Crystal, Space group, System, Functional, Result
Nb3Cr2Mo3, Immm, -, LDA, density of electronic states g(E) within roughly 0.2 eV on either side of the Fermi level 0.588 states/eV per atom
PtAg3, No. 221, -, WC, density of electronic states g(E) within roughly 0.2 eV on either side of the Fermi level 0.293 states/eV per atom; average Fermi velocity 8.296 10⁵ m/s
MnNbO3, No. 167, spins ferromagnetic, r²SCAN, density of electronic states g(E) within roughly 0.2 eV on either side of the Fermi level 0.252 states/eV per atom; spin polarization near the Fermi level -98.86 %; largest local magnetic moment (spin contribution) 4.425 μB
1T-VS2, P-3m1, at 1.5 GPa, rev-vdW-DF2, density of electronic states g(E) within roughly 0.2 eV on either side of the Fermi level 0.708 states/eV per atom; average Fermi velocity 3.281 10⁵ m/s
Zr5IrGa2, No. 139, -, r2SCAN+SOC, density of electronic states g(E) within roughly 0.2 eV on either side of the Fermi level 0.654 states/eV per atom
Zr4PbC2Se, No. 187, on the lattice of Zr4SnC2Se, LDA, density of electronic states g(E) within roughly 0.2 eV on either side of the Fermi level 0.360 states/eV per atom
Fe3C, No. 167, spins up-up-down, OFR2, density of electronic states g(E) within roughly 0.2 eV on either side of the Fermi level 0.959 states/eV per atom; spin polarization near the Fermi level 12.94 %; largest local magnetic moment (spin contribution) 2.043 μB
Ti2VAu, No. 40, -, LDA, density of electronic states g(E) within roughly 0.2 eV on either side of the Fermi level 0.832 states/eV per atom